Calculated properties

* AlGaSc3N5 [#107]: r²SCAN formation energy -1.53 eV per atom